According to LDA, the (100) surface of NiAl2 (C2/m) (t_film = 19.3 Å) (remark: doubtful) has a DOS within ~0.2 eV of EF of 0.479 states/eV per atom. At the r²SCAN level, the (10-10) surface of ScAg3Zn2 (P63/mmc) (7.7 Å film) shows a DOS within ~0.2 eV of EF of 0.536 states/eV per atom. At the MS-PBEl level, the (100) surface of BaAu2GaSi (P4/nmm) (t_film = 9.1 Å) (remark: doubtful) shows a DOS within ~0.2 eV of EF of 0.509 states/eV per atom. At the HSE level, the (100) surface of ordered ZrIn0.5Al0.5 (I4/mmm) (t_film = 4.3 Å) shows a DOS within ~0.2 eV of EF of 1.256 states/eV per atom. At the r2SCAN+D3(BJ)-ATM level, the (110) surface of Zr4PdAu (P4/mmm) (t_film = 4.7 Å) shows a DOS within ~0.2 eV of EF of 1.241 states/eV per atom. At the HSE level, the (10-10) surface of Mo2CoNi2Si4 (P-3m1) (t_film = 6.5 Å) shows a DOS within ~0.2 eV of EF of 0.321 states/eV per atom. According to HSE, the (110) surface of Fe4NiAl5 (P4/mmm) (t_film = 4.0 Å) (remark: doubtful) has a DOS within ~0.2 eV of EF of 0.301 states/eV per atom and a spin polarisation near the Fermi level of -15.62 %. According to GGA-PBEsol, the (10-10) surface of ScNb2B6 (P6/mmm) (t_film = 9.3 Å) has a DOS within ~0.2 eV of EF of 0.328 states/eV per atom. According to GGA-PBEsol, a (010) film of RuSnSe (about 9 Å thick (on the ordered crystal's own axes)) has a DOS within ~0.2 eV of EF of 0.637 states/eV per atom. At the r²SCAN level, a slab cut parallel to the (110) plane of CaNbRh2 (with a thickness of about 9 Å, orientation given in the ordered crystal's own axes) shows a DOS within ~0.2 eV of EF of 0.738 states/eV per atom. At the HSE06+D3(BJ) level, a 2D slab of TaSeTe (P3m1) (4L) shows a DOS within ~0.2 eV of EF of 0.535 states/eV per atom. At the GGA-PBEsol level, the (010) surface of MgRuIn2 (Cmcm) (10.5 Å film) shows a DOS within ~0.2 eV of EF of 0.415 states/eV per atom. At the HSE level, the (110) surface of W5Mo3 (P4/mmm) (6.7 Å film) (remark: doubtful) shows a DOS within ~0.2 eV of EF of 0.613 states/eV per atom. At the HSE level, the (110) surface of Fe2CoPt2Ni (P4mm) (t_film = 5.6 Å) shows a DOS within ~0.2 eV of EF of 0.332 states/eV per atom and a largest local spin magnetic moment μ_spin of 3.646 μ_B. According to GGA-PBEsol, the (100) surface of Sc2Pd2Sn (P4/mbm) (t_film = 11.2 Å) has a DOS within ~0.2 eV of EF of 0.562 states/eV per atom. At the HSE level, the (10-10) surface of Ti6N2O (P-31m) (t_film = 17.8 Å) shows a DOS within ~0.2 eV of EF of 0.370 states/eV per atom. At the GGA-PBEsol level, the (001) surface of Ru5PdGa6 (Immm) (t_film = 6.4 Å) (remark: doubtful) shows a DOS within ~0.2 eV of EF of 1.076 states/eV per atom. At the r²SCAN level, Pt5Sn (C2/m) shows a DOS within ~0.2 eV of EF of 0.768 states/eV per atom. At the HSE level, a (101) film of LaY2Sc2 (about 12 Å thick (on the ordered crystal's own axes)) shows a DOS within ~0.2 eV of EF of 0.925 states/eV per atom. According to GGA-PBEsol, a slab cut parallel to the (110) plane of TaNiGa (approx. thickness 12 Å, Sn instead of the outermost Ga) has a DOS within ~0.2 eV of EF of 0.703 states/eV per atom. According to GGA-PBEsol, Ta2Al3 (Fdd2) has a DOS within ~0.2 eV of EF of 0.585 states/eV per atom. According to r²SCAN, La4YGa5 (P4/mmm) has a DOS within ~0.2 eV of EF of 0.503 states/eV per atom. According to GGA-PBEsol, the (101) surface of MnGaSi (I4/mmm) (t_film = 8.7 Å) has a DOS within ~0.2 eV of EF of 0.606 states/eV per atom, a spin polarisation near the Fermi level of 5.53 % and a largest local spin magnetic moment μ_spin of 3.037 μ_B. According to r²SCAN, a slab cut parallel to the (10-10) plane of Zr6VGa2 (ca. 13 Å thick, in the ordered crystal's own setting, outermost Ga sites occupied by Sn) has a DOS within ~0.2 eV of EF of 1.096 states/eV per atom. At the LDA+U level, CmO2 (Fm-3m) (remark: doubtful) shows a DOS within ~0.2 eV of EF of 0.599 states/eV per atom, an average vF of 2.243 10⁵ m/s and a spin polarisation near the Fermi level of 100 %. At the HSE level, a slab cut parallel to the (100) plane of BaRh2GeP (approx. thickness 8 Å, Co instead of the outermost Rh) shows a DOS within ~0.2 eV of EF of 0.255 states/eV per atom. At the r²SCAN level, the (10-10) surface of Ti2Pt3Cu3 (R32) (t_film = 4.0 Å) shows a DOS within ~0.2 eV of EF of 0.671 states/eV per atom. According to GGA-PBEsol, a slab cut parallel to the (100) plane of Tc2P3 (approx. thickness 10 Å, As instead of the outermost P) has a DOS within ~0.2 eV of EF of 0.625 states/eV per atom. At the r²SCAN level, the (110) surface of TaMn4Al3 (P4/mmm) (10.6 Å film) shows a DOS within ~0.2 eV of EF of 0.622 states/eV per atom, a spin polarisation near the Fermi level of -27.47 % and a largest local spin magnetic moment μ_spin of 3.735 μ_B. According to AM05, YHfCu4 (P4/mmm) has a DOS within ~0.2 eV of EF of 0.434 states/eV per atom. According to GGA-PBEsol, the (001) surface of CaAuAl2 (Cmcm) (t_film = 14.0 Å) has a DOS within ~0.2 eV of EF of 0.577 states/eV per atom. According to r²SCAN, the (010) surface of RuCo2Ni2Al5 (Amm2) (t_film = 6.0 Å) has a DOS within ~0.2 eV of EF of 0.555 states/eV per atom, a spin polarisation near the Fermi level of -18.56 % and a largest local spin magnetic moment μ_spin of 1.159 μ_B.